DFT results

rutile tin dioxide (P42/mnm, #136), Sb dopant on a Sn site paired with a Ga dopant on a Sn site, charge 0, atom: O with 1 Sb at 1.98 Å, 1 Ga at 2.08 Å and 1 Sn at 2.08 Å, 2.0 Å from the defect; PBEsol ΔSCF on r2SCAN geometries (remark: such values missed their lab check); ΔBE(O 1s) vs. defect-free bulk 0.05 eV
Si(CH3)(OH)2–OSiH3 + OH⁻(aq) (Si–O cleavage, low-k SiCOH cluster model), 3 further explicit waters, etchant at 1 mol/L, associative path; ωB97M-V/C-PCM//B3LYP-D4 (remark: this method missed its lab check); reactant-complex free energy at 25 °C, referenced to the free reactants -13.8 kJ mol⁻¹; first transition-state free energy referenced to the reactants at infinite separation (silicon–oxygen bond formation, 25 °C) 43.3 kJ mol⁻¹; G_rel of the intermediate (adduct, 25 °C, separated reactants as reference) 23.4 kJ mol⁻¹; relative free energy of TS2 at 25 °C (Si-O cleavage, separated reactants taken as zero) 35.2 kJ mol⁻¹; Gibbs free energy of the product complex relative to the separated reactants at 25 °C -16.3 kJ mol⁻¹
the Σ7 (321)[-111] symmetric tilt grain boundary in rock-salt TaC; DFT (r2SCAN) (remark: not checked against measurements); excess energy of the grain boundary per unit area 2.461 J/m^2; interfacial excess volume per unit area 0.64 Å
SiF2CH3(ads) → SiFCH3(ads) + F(ads) on Si-terminated RhSi(011) (MnP type, axes b < a < c); harmonic transition-state theory on rev-vdW-DF2 (remark: this method missed its lab check on barriers; the saddle has no imaginary mode on a rigid slab); log10 of the rate constant of the forward reaction in s⁻¹ at 200 °C 11.8; log10 of the rate constant of the forward reaction in s⁻¹ at 300 °C 11.9; log10 of the rate constant of the forward reaction in s⁻¹ at 400 °C 11.9; log10 kb (s⁻¹ per site, unit coverages) at 300 °C 7.8
surface-bound SiH3OCH(CH3)2 on silicon-terminated C54-TiSi2(111); detailed balance with unit sticking on optB88-vdW//rev-vdW-DF2 (remark: the same calculation in rev-vdW-DF2 missed its lab check on binding energies); base-10 logarithm of the desorption rate constant in s⁻¹ at 200 °C 10.3; base-10 logarithm of the desorption rate constant in s⁻¹ at 300 °C 11.5; base-10 logarithm of the desorption rate constant in s⁻¹ at 400 °C 12.3
amorphous Al2O3 film surface with an areal OH density of 7.2/nm², reaction SiMe3(NMe2) → SiMe3* + NMe2* (SiMe3(NMe2) = (dimethylamino)trimethylsilane), 1.11 nm² cell; ωB97M-V//r2SCAN+rVV10 (remark: r2SCAN+rVV10 missed its lab check on barriers; one patch of a glass that a learned potential made; the slab has a lower form); activation energy from the adsorbed state 1.40 eV; transition-state energy relative to the separated reactants 0.10 eV
Si(111), with one H on each top Si atom, etch step (*Si)SiF3 + HCl(g) → *SiH + SiClF3(g) (HCl breaking the last Si-Si back bond), 1.15 nm² cell; rev-vdW-DF2//r2SCAN+rVV10 (remark: not checked against measurements); pre-reaction adsorption energy (negative = favorable) -0.18 eV; net energy change from isolated reactants to isolated products -0.54 eV; ΔE (separated reactants → adsorbed products) -0.73 eV; energy required to desorb the volatile reaction product 0.19 eV
the aqueous cleavage of the Al-N bond of [Al(OH)3-NH2]⁻ (a cluster model of AlN in an alkali) by HCl, 3 further explicit waters, etchant at 1 mol/L, its parts already together, a path on which the metal first binds the new group; PBE0-D3(BJ)/SMD//B3LYP-D4 (remark: this method missed its lab check; the change with temperature is unreliable; the metal has fewer neighbors than in many solids, so may react far more easily than its film; the metal may hold too few waters; ωB97M-V's barriers on metals are below measured ones); log10 of the Eyring rate constant per bond (s⁻¹) at 80 °C and 1 M preassociated etchant 6.2